Computed values

Calculations on NbNi2 (No. 71) with r2SCAN yield a d_max from Ni to its first coordination shell of 2.804 Å.